Calculated properties

crystal & space group & case & functional & remark & result \\
\hline
ZnS in the cubic F-43m structure with 6.25% of the Zn atoms replaced by Al (1.6×10²¹ cm⁻³) & - & periodic neutral impurities, r2SCAN lattice of the undoped host, spin-orbit coupling neglected & LAK on r²SCAN geometries & the same calculation in HSE06 missed its lab check & rise of the absorption edge (undoped host with as many electrons in rigid bands) 1.226 eV; optical effective mass (undoped host with as many electrons in rigid bands) 0.516 m_e; unscreened plasma energy (undoped host with as many electrons in rigid bands) 2.07 eV \\
monoclinic Ga₂O₃ & - & F substitutional on O paired with a Fe substitutional on Ga, charge +1, spin 5/2, on the O site with 3 Ga at a mean 1.91 Å and the Ga site with 6 O at a mean 2.00 Å, about C1 symmetry, nucleus: O with 2 Ga at 1.84 to 1.85 Å and 1 Fe at 1.93 Å, 1.93 Å from the atom with the most spin & hybrid DFT (HSE06) & - & isotropic ¹⁷O hyperfine coupling a -15.2 MHz; axial ¹⁷O hyperfine coupling b (A∥ = a + 2b) 1.75 MHz; quadrupole coupling eQVzz/h of ¹⁷O 5.72 MHz; field-gradient asymmetry η 0.15; net spin on the atom (in its Voronoi cell) 0.126 electrons; net s spin on the atom (in its PAW sphere) 0.009 electrons \\
amorphous Ga-Zn oxide (Ga:Zn = 2:1) & - & Zn atom (bonded to 4 O; 3.64 Å from the defect) at an O vacancy holding one H (charge -1; as H on metal; the missing O was bonded to 3 Ga; nearest metals Ga at 1.6 Å, Ga at 1.7 Å, Ga at 2.2 Å, Zn at 3.3 Å and Ga at 3.5 Å) & DFT (r2SCAN) & such values missed their lab check; a learned potential made the glass; metals trap two of the electrons & quadrupole coupling C_Q of ⁶⁷Zn -15.6 MHz; field-gradient asymmetry η 0.36 \\
hexagonal GaN & - & Cd substitutional on Ga paired with a Mg substitutional on Ga, charge -1, spin 1/2, about Cs symmetry, nucleus: Mg with 4 N at 2.02 to 2.05 Å, part of the defect, 2.05 Å from the atom with the most spin & hybrid DFT (HSE06) & - & quadrupole coupling eQVzz/h of ²⁵Mg 7.25 MHz; field-gradient asymmetry η 0.34; net spin on the atom (in its Voronoi cell) 0.002 electrons; net s spin on the atom (in its PAW sphere) -0.002 electrons; net d spin on the atom (in its PAW sphere) 0.002 electrons \\
amorphous indium gallium zinc oxide with an atomic ratio of In:Ga:Zn = 1:1:2 & - & Zn atom (neighbours O at 1.99, 1.99 and 2.02 Å; H at 1.66 Å; nearest metal Zn at 2.66 Å; 1.66 Å from the defect) at an O vacancy holding one H (charge -1; as H on metal; the missing O was bonded to 2 Ga and 1 Zn; nearest metals Ga at 1.5 Å, Ga at 1.7 Å, Zn at 2.1 Å, Zn at 3.2 Å and Zn at 3.4 Å) & DFT (r2SCAN) & such values missed their lab check; a learned potential made the glass; metals trap two of the electrons, and in HSE06 such forms are almost never as stable as charge +1 & quadrupole coupling C_Q of ⁶⁷Zn 19.8 MHz; field-gradient asymmetry η 0.81 \\
initially bare amorphous InGaZnO4, then modified (added HCl: 6.0 per nm²) & - & recoil ejection of H2O from the surface, kick along the outward normal to the group H2O as a whole, which has 1 O-Ga bond to the surface and whose O lies 1.87 Å below the highest atom, 1.16 nm² cell at 0 K, one trajectory after a recoil of 2.936 eV & r²SCAN molecular dynamics & may be off, as the trajectory didn't conserve energy well; a learned potential made the glass & kinetic energy of the H2O along the normal (at 10.3 fs) 2.21 eV; kinetic energy of the H2O along the normal (at 20.8 fs) 1.38 eV; kinetic energy of the H2O along the normal (at 35.8 fs) 0.79 eV; kinetic energy of the H2O along the normal (at 55.3 fs) 0.47 eV; kinetic energy of the H2O along the normal (at 80.8 fs) 0.31 eV; kinetic energy of the H2O along the normal (at 110.8 fs) 0.25 eV \\
tin interstitial in amorphous Ta₂O₅ & - & charge state +2, E_F at midgap, averaged over the lowest-energy site of each cell & PBEsol on r²SCAN geometries & not checked against measurements; a learned potential made the glass; the glass settled further in some cells & solution energy (against bulk Sn) -1.17 eV; solution energy (against a free Sn atom) -4.73 eV \\
monoclinic ZrO₂ & - & Se substitutional on O, charge +3, spin 1/2, on the O site with 3 Zr at a mean 2.09 Å, about C1 symmetry, nucleus: Se with 2 O at 1.90 to 2.04 Å and 4 Zr at 2.58 to 3.03 Å, part of the defect and with the most spin & PBEsol on HSE06 geometries & this charge is never the stable one; the isotropic part lacks core polarization; in a test radical the isotropic part was over 25% off the all-electron value & isotropic ⁷⁷Se hyperfine coupling a 737 MHz; axial ⁷⁷Se hyperfine coupling b (A∥ = a + 2b) 240 MHz \\
aqueous species Ce(CH₃O₃S)(H₂O)₈²⁺ & - & tricapped trigonal prismatic, doublet, ligand bound by 1 sulfuryl O; ligand, in any protonation state: methanesulfonate & B3LYP-D4/C-PCM with 12 explicit outer waters & - & mean bond length from Ce to the ligand's sulfuryl O 2.663 Å; mean bond length from Ce to water 2.603 Å; number of hydrogen bonds donated to the outer waters 13; number of hydrogen bonds accepted from the outer waters 6 \\
the aqueous cleavage of the Si-Si bond of Si(SiH3)(OH)2-SiH3 (a cluster model of silicon) by F⁻ & - & no further explicit waters, etchant at 1 mol/L, associative path & LC-ωPBE-D3(BJ)/SMD//B3LYP-D4 & this method missed its lab check; with so few waters the separated reactants lie too high, so the etchant seems too reactive & Gibbs energy of the reactant complex relative to the separated reactants (25 °C) -36.6 kJ/mol; Gibbs energy of the first transition state relative to the separated reactants (Si-F forms, 25 °C) -14.8 kJ/mol; Gibbs energy of the first intermediate relative to the separated reactants (adduct, 25 °C) -39.5 kJ/mol; Gibbs energy of the second transition state relative to the separated reactants (Si-Si breaks, 25 °C) -22.9 kJ/mol; Gibbs energy of the second intermediate relative to the separated reactants (with the bond broken and a new group on the center, 25 °C) -33.0 kJ/mol; Gibbs energy of the third transition state relative to the separated reactants (H transfer, 25 °C) -31.8 kJ/mol \\
adsorbed methanol on the bare (110) surface of niobium & - & molecularly adsorbed at 0.81 per nm² & rev-vdW-DF2 & at best metastable, as a reacted form is lower in r2SCAN+rVV10 & shortest bond from adsorbate O to surface Nb 2.42 Å \\
Sr-doped ZnO (P63mc, 1.39% of Zn sites substituted, 5.9×10²⁰ cm⁻³) & - & periodic neutral impurities, r2SCAN lattice of the undoped host, spin-orbit coupling neglected & DFT (r2SCAN) & the same calculation in HSE06 missed its lab check & calculated change in the band gap on doping (between the host-like band edges) 0.039 eV \\
substitutional Ni (on Si) at the (113) twin interface in Strukturbericht C54 TiSi₂ & - & 1.4 nm⁻² solute, setting a < b < c & r²SCAN + Landauer transport & this method missed its lab check on pure metals' clean boundaries; may not be converged & specific resistance added to the clean boundary's 0.15 fΩ m²; specific resistance 1.82 fΩ m²; mean electron reflection probability 52.3 %; Landauer conductance per area 0.2867 ×10¹⁵ S/m² \\
amorphous indium gallium zinc oxide with an atomic ratio of In:Ga:Zn = 4:2:3 & - & O atom (bonded to 2 In, 1 Ga and 1 Zn; 2.82 Å from the defect) at an O vacancy with one H 3.4 Å away (charge -1; as H on metal; the missing O was bonded to 1 In, 1 Ga and 2 Zn; the metals nearest to the vacant site are In at 1.4 Å, In at 2.1 Å, In at 2.1 Å, Zn at 3.0 Å and Ga at 3.4 Å) & LAK on r²SCAN geometries & such values missed their lab check; a learned potential made the glass; metals trap two of the electrons, and in HSE06 such forms are almost never as stable as charge +1 & quadrupole coupling C_Q of ¹⁷O -2.22 MHz \\
Al₀.₆₇Sc₀.₃₃N (wurtzite), Ca content 4.17% and Hf content 4.17% of cation sites & - & 0 GPa, one Al₂₈Sc₁₆Hf₂Ca₂N₄₈ quasirandom supercell, spatially uniform +P to −P switching through P6_3/mmc & HSE06 on r²SCAN+rVV10 geometries & not checked against measurements & switching barrier 64.4 meV per formula unit \\
AuAl₂ & Fm3̄m & free-standing 1.07 nm diameter [110] nanowire, 21 atoms/cell, cell formula Al₁₄Au₇, 300 K, I ∥ wire axis, site-projected within atomic spheres & DFT (r2SCAN) & partly reconstructed from the ideal cut & share of the ballistic conductance (on the undercoordinated atoms) 80.0 % \\
Zn–S bond oxidation in Zn(OH)(H₂O)₂-SH (ZnS cluster model) by aqueous H₂O₂ & - & reactants plus 3 explicit H2O, etchant conc. 1 M, multistep oxidative route & ωB97M-V/SMD//B3LYP-D4 & this method missed its lab check; the change with temperature is unreliable; probably too high, as this functional overestimates saddles with a long O-O bond; the metal has fewer neighbors than in many solids, so may react far more easily than its film; the metal may hold too few waters; ωB97M-V's barriers on metals are below measured ones & Gibbs energy barrier at 80 °C (largest rise from the reactants or any minimum reached first) 134.9 kJ/mol; log10 of the Eyring rate per bond in s⁻¹ (80 °C, 1 mol/L of etchant) -7.1 \\
vitreous Ta₃N₅ & - & reaction Ta-N + H2 → Ta-H + H-N of one molecule with one Ta-N bond, d(Ta–N) = 2.01 Å, chosen as typical, attacked TaN_6 site, leaving N coordinated by 4 Ta (87°, 94°, 152° to the bond), clean host, no molecule yet & r²SCAN+rVV10 & a learned potential made the glass & Bader charge of the attacked Ta 2.51 e; Bader charge of the leaving N -1.52 e \\
I-adsorbed InP(110) (θ = 5.4 I/nm², initially adsorbate-free surface) & - & removal of one surface atom as InI(g), simulation cell with a 1.47 nm² cross-section parallel to the surface & RPBE//r²SCAN+rVV10 & not checked against measurements; a rebuilt layer, which a real surface needn't reach; an upper bound & removal energy (at the easiest site found, with any ligands taken from the surface) 1.27 eV \\
wurtzite Al₀.₆₇Sc₀.₃₃N (0001) film on a Mo(110) bottom contact and under a W(110) top contact, electrodes shorted & - & 8 cation planes thick, ordered alloy with zigzag chains of the rarer cation, bcc Mo and bcc W strained to fit the film, abrupt single-domain model & r²SCAN+rVV10 & not checked against measurements; such voltages were far off in lab checks, mostly with the wrong sign & built-in voltage (top electron barrier minus bottom, at zero displacement field) -0.02 V \\
gaseous In(NMe3) & - & name: (trimethylamine)indium & binary-encounter-Bethe (BEB) theory on G0W0 levels//ωB97X-D3(BJ) & not checked against measurements & total electron-impact ionization cross section at 8 eV 2.26 Å²; total electron-impact ionization cross section at 10 eV 3.34 Å²; total electron-impact ionization cross section at 12 eV 4.37 Å²; total electron-impact ionization cross section at 15 eV 5.94 Å²; total electron-impact ionization cross section at 20 eV 9.05 Å²; total electron-impact ionization cross section at 30 eV 13.5 Å² \\
AlN (wurtzite), Ca content 4.17% and Sn content 4.17% of cation sites & - & 0 GPa, one Al₄₄Ca₂Sn₂N₄₈ quasirandom supercell, spatially uniform +P to −P switching through P6_3/mmc & r²SCAN+rVV10 & - & volume per cation site (at the transition state) 20.38 Å³; c/a ratio (at the transition state) 1.289; calculated band gap (at the transition state) 3.01 eV \\
ferroelectric orthorhombic HfO₂ & - & W substitutional on Hf, net spin moment: 2 μB for charge -2, 1 μB for charge -3 & DD-r²SCAN & one charge is never the lowest (negative U); such values missed their lab check & relaxation energy (charge -2, from the geometry of charge -3) 1.33 eV; Huang Rhys factor (charge -2, from the geometry of charge -3) 61; effective phonon energy (charge -2, along the -2/-3 configuration coordinate) 18 meV; relaxation energy (charge -3, from the geometry of charge -2) 1.32 eV; Huang Rhys factor (charge -3, from the geometry of charge -2) 65; effective phonon energy (charge -3, along the -2/-3 configuration coordinate) 17 meV \\
a-InZnO (In:Zn = 2:1) & - & O atom (bonded to 3 In; 1.83 Å from the defect) at an O vacancy holding two H (charge +2; as one H on metal and a hydroxyl; the missing O was bonded to 4 In; nearest metals In at 1.9 Å, In at 2.0 Å, In at 2.4 Å, In at 2.6 Å and In at 3.3 Å) & HSE06 on r²SCAN geometries & such values missed their lab check; a learned potential made the glass; includes a lasting rearrangement of the glass & quadrupole coupling C_Q of ¹⁷O 4.04 MHz \\